Relaxed structures from a DFT study of a vacancy of Se beside a vacancy of Se in the same plane in free-standing monolayer 1T-PtSe2

They can include metastable forms and reference structures, such as a clean host or a free molecule. Learned potentials proposed many of the starting structures, and made any amorphous part.

A slab (Pt25Se48, charge -2), relaxed in rev-vdW-DF2:
73
Lattice="18.5935 0 0 -9.2967 16.1024 0 0 0 19" pbc="T T F"
Se -0.004 4.294 8.069
Se 3.797 4.348 8.121
Se 1.949 7.559 8.119
Se 1.823 1.048 8.174
Se 16.819 1.041 8.226
Se 5.576 1.079 8.19
Se 9.315 1.092 8.224
Se 13.059 1.099 8.232
Se 14.885 4.386 8.227
Se -1.899 7.499 8.175
Se 12.869 7.584 8.154
Se -3.737 10.728 8.21
Se 0.005 10.732 8.19
Se 11.132 10.718 8.247
Se 9.285 13.796 8.155
Se -5.594 13.942 8.21
Se -1.857 13.958 8.2
Se 1.885 13.964 8.224
Se 7.452 4.306 8.259
Se 11.161 4.303 8.258
Se 5.592 7.523 8.261
Se 9.271 7.514 8.278
Se 3.738 10.743 8.259
Se 7.426 10.713 8.278
Se 5.592 13.956 8.258
Pt -1.809 3.25 9.303
Pt 1.776 3.194 9.412
Pt -0.066 6.384 9.413
Pt 3.705 0.005 9.503
Pt 7.438 0.007 9.523
Pt 11.183 0.016 9.542
Pt 14.932 0.03 9.548
Pt 5.537 3.22 9.524
Pt 13.068 3.254 9.549
Pt 3.672 6.414 9.523
Pt -3.72 6.469 9.498
Pt -1.861 9.649 9.504
Pt 1.84 9.628 9.524
Pt -3.72 12.882 9.527
Pt 0.006 12.881 9.524
Pt -9.275 16.089 9.499
Pt 9.307 3.22 9.58
Pt 7.421 6.431 9.607
Pt 11.16 6.444 9.583
Pt -5.568 9.645 9.563
Pt 5.562 9.653 9.607
Pt 9.291 9.657 9.603
Pt -7.447 12.895 9.562
Pt 3.725 12.892 9.579
Pt 7.444 12.883 9.583
Se 3.616 2.163 10.791
Se 15.032 2.238 10.805
Se 1.744 5.302 10.754
Se -0.035 8.493 10.791
Se -1.853 11.805 10.842
Se -3.721 15.038 10.841
Se 0.009 15.036 10.847
Se 7.407 2.142 10.863
Se 11.198 2.151 10.881
Se 5.509 5.338 10.883
Se 9.31 5.352 10.929
Se 13.074 5.398 10.873
Se 3.66 8.544 10.883
Se -3.68 8.563 10.856
Se 7.421 8.579 10.931
Se 11.171 8.587 10.906
Se -5.565 11.815 10.873
Se 1.841 11.787 10.863
Se 5.572 11.828 10.927
Se 9.305 11.82 10.907
Se -7.441 15.071 10.854
Se 3.744 15.065 10.88
Se 7.493 15.064 10.873
